Computed values

The reaction O(g) → O(surface) on O/Cu(110) with 2.8 O atoms nm⁻² adsorbed on the originally clean surface (0.72 nm² cell) was studied in RPBE//r²SCAN+rVV10 (remark: r2SCAN+rVV10 missed its lab check; a rebuilt layer, which a real surface needn't reach), where its average reaction energy from zero to this coverage equals -4.31 eV. an unsupported 8-cation-layer (011) slab cleaved from ferroelectric o-HfO2 (Pca21) (polar axis c, with 1 × (3 O replaced by 2 N) on each face per 37 Å² cell) was studied in HSE06 on r²SCAN+rVV10 geometries (remark: not checked against measurements; the k-mesh can miss a band edge), where its EA (bulk band edge, positive polar face) equals 0.27 eV and its electron affinity from the bulk CBM at the negative polar surface equals 1.52 eV. Ti at the Σ3 (112)[1-10] symmetric tilt grain boundary in fcc Al (one solute atom per 0.78 nm²) was studied in RPBE (remark: only its sign in r2SCAN was checked against measurements; may depend on the cell's size), where its effect of solute on work of separation, per solute atom, Rice-Wang (positive = cohesion-enhancing, negative = embrittling), ground-state solute site on either fracture surface equals 0.37 eV. Within r2SCAN, P(O) in alpha-quartz silicon(IV) oxide (P3221) (net spin 1 μB at charge 0 and 0 μB at charge -1) (remark: this method missed its lab check) is found to have an acceptor level (0/−) above Ev of 4.06 eV and an acceptor level (0/−) below Ec of 2.54 eV. The etch step (*Si)2(*SiCl)Si• + CH3Cl(g) → (*Si)2(*SiCl)SiCl + CH3(g) (the dangling bond taking Cl from CH3Cl) on Si(100)-(2×1), with one Cl on each dimer atom (1.18 nm² cell) was studied in r²SCAN+rVV10, where its length of the newly formed Si-Cl bond in the product equals 2.06 angstrom. Within ωB97M-V/SMD//B3LYP-D4 with 12 explicit outer waters, the aqueous half-reaction [IrCl3(H2O)3]⁺ + e⁻ ⇌ [IrCl3(H2O)3] (remark: the method's mean absolute error on like measurements is 0.19 V) is found to have an E⁰ vs. standard hydrogen electrode of 1.76 V. Within r2SCAN, the B(Mg)-Na(Mg) complex in periclase (magnesium monoxide) (charge 0, Cs symmetry, atom: the defect's Na, with 6 O and 1 B as neighbours) is found to have a highest single-atom vibrational wavenumber with all other atoms frozen of 393 cm⁻¹, an Einstein wavenumber along the intermediate principal axis (all other atoms fixed) of 342 cm⁻¹ and a lowest vibrational wavenumber from the single-atom partial Hessian (all other atoms frozen) of 323 cm⁻¹. the reactant complex of the gas-phase reaction Si(CH3)3(N(CH3)2) + SiF(OH)(OSiH3)2 → Si(CH3)3(OSiF(OSiH3)2) + HN(CH3)2 (singlet; second reactant: a molecular model of a silanol beside a fluoride; surface modeled: silica) was studied in ωB97M-V//ωB97X-D3(BJ) (remark: not checked against measurements), where its H(298 K) − ΣH(free reactants, 298 K) equals -49.9 kJ mol⁻¹. Within r2SCAN, an O atom (bonded to 1 Ga and 2 Zn; 3.30 Å from the defect) at an O vacancy (charge 0; the missing O was bonded to 1 In and 3 Zn; nearest metals In at 1.4 Å, Zn at 1.7 Å, Zn at 2.1 Å, Zn at 2.4 Å and Ga at 3.7 Å) in InGaZnO4 (amorphous, quench rate = 270 K/ps) (remark: such values missed their lab check; a learned potential made the glass) is found to have a nuclear quadrupole coupling constant C_Q of ¹⁷O of 3.31 MHz and a η (EFG) of 0.34. Within r2SCAN, Zn(i) in 4H-carborundum (P63mc) (in the lowest form on its migration path) (remark: not checked against measurements) is found to have a relaxation volume at charge +2, Fermi level at the top of the valence band of 12.5 Å³ and a relaxation volume at charge +2, Fermi level at the bottom of the conduction band of 13.2 Å³. Within optB88-vdW//rev-vdW-DF2, Mo(CH2CHCH2)4(g) + 2 CH3OH(g) → Mo(s) + 4 CH3CHCH2(g) + 2 HCHO(g) (remark: this method missed its lab check, putting depositions too far uphill) is found to have a reaction energy from total electronic energies of 0.19 eV, a ΔG at 200 °C with each gas at 1 bar of -2.98 eV, a ΔG at 300 °C with each gas at 1 bar of -3.58 eV and a ΔG at 400 °C with each gas at 1 bar of -4.16 eV. The reaction Hf(OtBu)4 → C16H35HfO4* + H* (by C-H scission; Hf(OtBu)4 = tetrakis(tert-butoxo)hafnium) at a full inhibitor layer of butanal (bound by butanal → C4H7O* + ½ H2; 3.8 per nm²), less one molecule per cell, on bare ruthenium(0001) (1.57 nm² cell, gas at 10 Pa) was studied in transition-state theory on r²SCAN+rVV10 (remark: not checked against measurements; assumes that the H is carried off; with estimated vibrations), where its base-10 logarithm of the per-site net rate in s⁻¹ at 150 °C, assuming no competing reactions equals 0.0, its base-10 logarithm of the per-site net rate in s⁻¹ at 250 °C, assuming no competing reactions equals -1.1 and its base-10 logarithm of the per-site net rate in s⁻¹ at 350 °C, assuming no competing reactions equals -1.8. The reaction O-H* + PH2(tBu) → O-PH(tBu)* + H2 (PH2(tBu) = (tert-butyl)phosphine) on amorphous Si2N2O with 1.7 NH2, 3.4 OH and 3.4 NH per nm² (1.18 nm² cell) was studied in r²SCAN+rVV10 (remark: one patch of a glass that a learned potential made; the slab has a lower form), where its H-H separation at the saddle point (bond formed in the reaction) equals 1.27 angstrom, its P–O separation at the saddle point for the bond that forms equals 1.88 angstrom, its dTS(O–H) of the bond cleaved in the reaction equals 1.07 angstrom, its dTS(P–H) of the bond cleaved in the reaction equals 1.85 angstrom and its lower bound for the imaginary normal-mode frequency of the first-order saddle point equals 815 cm⁻¹. a single Mo adatom on Mg-substituted W(110) (Mg in 1/4 of the top layer) was studied in r²SCAN+rVV10 (remark: not checked against measurements; the added element's arrangement is assumed), where its lowest hopping diffusion barrier equals 2.136 eV and its adatom–surface atom exchange barrier, Eex equals 2.314 eV. Al_Ga with an additional H near the a-SiO2/a-InGaZnO4 interface, model 2 (4.1 Å into the amorphous InGaZnO4 from interface 1) was studied in r2SCAN (remark: one site in one model; this method missed its lab check), where its equilibrium O-H bond length, charge state +1 equals 0.983 angstrom, its harmonic O-H bond-stretching frequency, q = +1 equals 3455 cm⁻¹, its O-H stretching-mode wavenumber including anharmonicity, charge state +1 equals 3233 cm⁻¹, its harmonic O-D stretching-mode wavenumber in the +1 charge state equals 2515 cm⁻¹ and its anharmonic O-D LVM wavenumber, q = +1 equals 2397 cm⁻¹. Within HSE06 on r²SCAN geometries, an O atom (bonded to 2 Ga and 1 Zn; 2.64 Å from the defect) at interstitial H (charge +1; as a hydroxyl; nearest metals Zn at 2.4 Å, Zn at 2.5 Å, Ga at 2.6 Å, Zn at 2.7 Å and In at 2.7 Å) in amorphous multicomponent oxide with In, Ga and Zn cations in a mole ratio of 1:3:2 (remark: such values missed their lab check; a learned potential made the glass) is found to have a nuclear quadrupole coupling constant C_Q of ¹⁷O of 4.82 MHz. Within HSE06, V(O) in rutile (titanium(IV) oxide) (charge 0, spin 1, about C1 symmetry, nucleus: O with 3 Ti at 1.88 to 1.98 Å, 5.8 Å from the atom with the most spin) (remark: the sign means little, as η is near 1) is found to have a quadrupolar coupling constant χ of oxygen-17 of 1.22 MHz and a quadrupole asymmetry parameter of 0.97. Within LAK on r²SCAN geometries, an H atom (of a hydroxyl; nearest O at 1.011 and 1.61 Å; its O has Zn at 2.04 Å (which has 5 O), Zn at 2.09 Å (4 O), In at 2.22 Å (6 O)) at an O vacancy holding two H (charge +2; as one H on metal and a hydroxyl; the missing O was bonded to 2 In and 1 Ga; nearest metals Ga at 1.7 Å, In at 2.1 Å, Zn at 3.2 Å, In at 3.3 Å and Zn at 3.4 Å) in amorphous multicomponent oxide with In, Ga and Zn cations in a mole ratio of 5:1:6 (remark: such values missed their lab check, which had only other elements; a learned potential made the glass) is found to have a nuclear quadrupole coupling constant C_Q of ²H of 0.167 MHz and a η (EFG) of 0.07. Within LDA, layered hexagonal (held flat) Ga0.75Sc0.25N with compensating vacancies on 2.08% of the cation sites and compensating vacancies on 2.08% of the N sites (stress-free, one quasi-random Ga35Sc12N47 cell) (remark: not checked against measurements) is found to have a total energy relative to the wurtzite structure of 230.6 meV per formula unit. Within r2SCAN, a Ga atom (bonded to 4 O; 3.31 Å from the defect) at interstitial H (charge -1; as a hydroxyl; nearest metals Zn at 2.6 Å, In at 2.7 Å, In at 2.7 Å, In at 2.8 Å and Zn at 3.0 Å) in amorphous In-Ga-Zn oxide (In:Ga:Zn = 2:1:2) (remark: not checked against measurements; a learned potential made the glass; metals trap two of the electrons, and in HSE06 such forms are almost never as stable as charge +1; includes a lasting rearrangement of the glass; without the cell's charged background, about 0.2 eV higher per unit of positive charge; with the core hole its sign may differ) is found to have an initial-state contribution to the Ga 1s binding energy shift from the average over Ga atoms in the defect-free film of -0.07 eV and a defect-induced initial-state shift in the Ga 1s binding energy of the same atom of 0.02 eV. the third transition state in the aqueous cleavage of the Si-N bond of Si(NH2)3-N(SiH3)2 (a cluster model of silicon nitride) by H3PO4 with H3O⁺ (3 further explicit waters, etchant at 1 mol/L, its parts already together, associative path; at this point: Si-O forms) was studied in B3LYP-D4/C-PCM, where its r(Si–N_leaving) equals 1.718 angstrom, its imaginary frequency (absolute value) equals 93 cm⁻¹, its interatomic distance r(Si-O) for the developing bond equals 2.998 angstrom and its ∠(forming bond, bond to LG) equals 173 deg. one Ru atom on free-standing monolayer h-BN with a four-atom hole (one N and its three neighbours) whose 6 rim atoms each carry one H was studied in HSE06+rVV10 on r²SCAN+rVV10 geometries (remark: the same calculation in r2SCAN+rVV10 missed its lab check; a lower state that displaces an atom of the sheet isn't counted), where its depth of the deepest binding site below the free-atom energy (positive if bound) equals 0.79 eV and its energy of the most strongly bound site measured from the adatom state on the pristine sheet equals 0.01 eV. isolated Fe atom on substrate-free 1H-MoSe2 single layer with a through-thickness Se divacancy, one Se atom missing from each face at the same lateral site (where it lands) was studied in r²SCAN+rVV10 (remark: this method missed its lab check), where its magnitude of z relative to the sheet midplane equals 1.76 angstrom. manganese at the coincidence-lattice interface of copper (111) with the tantalum-terminated (0001) face of WC-type TaN (one solute atom per 0.66 nm², matched at 4:3 surface cells, rotated by 30°, TaN strained by -0.6% and -0.6%) was studied in RPBE (remark: the same calculation in r2SCAN missed its lab check; an idealized interface, with no sites tried inside the TaN; the conductor would break within itself first), where its solute-induced change in the work of separation per solute atom in the Rice-Wang model, solute on the TaN side after fracture (negative = embrittling) equals 0.00 eV. the gas-phase ligand-exchange reaction TaCl5 + AlH(CH3)2 → TaHCl4 + Al(CH3)2Cl was studied in collision theory for hard spheres 5 Å across (remark: not checked against measurements; no saddle was found, and the real rate may be far lower), where its log10 of the upper-bound bimolecular rate constant in cm³/(molecule·s) at 100 °C (high-pressure limit) equals -9.5, its log10 of the upper-bound bimolecular rate constant in cm³/(molecule·s) at 200 °C (high-pressure limit) equals -9.5, its log10 of the upper-bound bimolecular rate constant in cm³/(molecule·s) at 300 °C (high-pressure limit) equals -9.4 and its log10 of the upper-bound bimolecular rate constant in cm³/(molecule·s) at 400 °C (high-pressure limit) equals -9.4. Within r²SCAN+rVV10//rev-vdW-DF2, the splitting of surface-bound SiH2Cl into surface-bound SiH2 and one chlorine adatom on the silicon/titanium-terminated (131) face of C54 TiSi2 (a-axis shortest, c-axis longest) (remark: the same calculation in rev-vdW-DF2 missed its lab check) is found to have an intrinsic activation energy of the surface step, from the adsorbed reactant of 0.26 eV. Within r²SCAN+rVV10, rearranged bare β-Ga2O3(010) after HF adsorption to a coverage of 7.3 nm⁻² (1.37 nm² cell) (remark: a rebuilt layer, which a real surface needn't reach; from a provisional projection) is found to have an ICOHP_avg,before of retained O–Ga back bonds for surface O that ends up bonded to 1 added H of -5.47 eV and a mean ICOHP per intact O–Ga back bond in the modified surface, surface O carrying 1 added H of -4.91 eV. Within r²SCAN+rVV10, the reaction N-H* + SiH2Cl2 → N-SiH2Cl* + HCl (first ligand exchange) on β-Si3N4 (0001) surface with NH2 and NH densities of 6.0 and 6.0 nm⁻², respectively (1.50 nm² cell) (remark: the saddle may be that of another motion) is found to have a zero-point vibrational energy (ZPVE) correction to the barrier height, measured from the adsorbed state of -0.05 eV and a ZPE correction to the transition state energy, referenced to the separated reactants of 0.03 eV. Within ωB97M-V/SMD//B3LYP-D4, the conversion of H3PO4 and SiF(OH)(OSiH3)2 to SiF(OH)(OSiH3)(OP(O)(OH)2) and SiH3(OH) in aqueous medium (undissociated molecules at 1 mol/L in pure water, no explicit solvent) (remark: checked against only a few measurements) is found to have a ΔG of reaction (25 °C) of 14.8 kJ mol⁻¹ and an Eel(products) − Eel(reactants) of 8.7 kJ mol⁻¹. AlBrI3* → AlI3* + Br* on the Al-terminated Al3Ti(110) surface was studied in r²SCAN+rVV10//rev-vdW-DF2 (remark: this method puts whole depositions too far uphill), where its surface reaction energy ΔE, each adsorbate in its own cell equals -0.96 eV. Within PBE0-D3(BJ) on r²SCAN+rVV10 geometries, the reaction Si-O + HCl → Si-Cl + H-O of one molecule with one Si-O bond in Si30C10O55H30 model of organosilicate glass (SiCOH) with a methyl-to-silicon ratio of 1:3 (at one 1.63 Å bond picked for a low product, with the attacked Si bonded to 3 O and 1 C, and the leaving O to 2 Si at an angle of 151° to the bond) (remark: barely checked against measurements; the glass is a bond-switching model; probably about 0.2 eV too low, to judge by coupled cluster on molecules) is found to have a reaction barrier measured from the free molecule and the empty glass of 1.11 eV and an Ea (from the molecule's lowest state next to the bond) of 1.17 eV. Within r²SCAN-D4//ωB97X-D3(BJ), the gas-phase reaction WF6 + CH3OH → W(CH3O)F5 + HF (remark: the same calculation in ωB97M-V missed its lab check on activation energies) is found to have an enthalpy of the singlet transition state relative to the separated reactants at 298 K of 41.7 kJ mol⁻¹.